Calculated properties

- GeC2O6 [C222]: DFT (r2SCAN) (remark: doubtful) hole effective mass mh* harmonically averaged over directions 2.342 m0